Computed values

formula  symmetry  system  functional  remark  result
PdNiSi (11-20) surface  P3m1  4.0 Å slab  PBEsol  -  surface energy γ 1.7 J m-2
PtNiAl2  P21  -  PBE  doubtful: it includes the strain energy of another functional's geometry  heat of formation -0.8 eV/atom
In2Al3AsSb4 (11-20) surface  R3m  8.9 Å slab  PBE+D3(BJ)  doubtful: it includes the strain energy of another functional's geometry  surface energy γ 0.6 J m-2
PdNiGe2 (010) surface  Pmn21  11.2 Å slab  optB86b-vdW  -  calculated band gap 0.0 eV